Calculated properties

1. rhombohedral YSc2Cu9 [R-3m]: DFT (r2SCAN) reflectance (450 nm) 48 %, reflectance (550 nm) 59 %, reflectance (633 nm) 65 %, reflectance (650 nm) 67 %
2. cubic Eu3PbN [Pm-3m]: r2SCAN+rVV10 reflectance (450 nm) 41 %, reflectance (550 nm) 39 %, reflectance (633 nm) 40 %, reflectance (650 nm) 40 %